| Crystal | Space group | Method | Remark | Formation enthalpy [eV per atom] | experiment |
|---|---|---|---|---|---|
| Li<sub>2</sub>ZnSiS<sub>4</sub> | I-4 | DFT-PBEsol | - | -1.04 | - |
| NbNi<sub>3</sub> | P6<sub>3</sub>/mmc | DFT-PBEsol | - | -0.32 | NbNi3 (δ): formation enthalpy -0.33 eV/atom |
| YHfSb | P4/nmm | DFT-r2SCAN | - | -0.86 | - |
| HfVGa | P4/nmm | DFT (LDA) | doubtful: it includes the strain energy of another functional's geometry | -0.37 | - |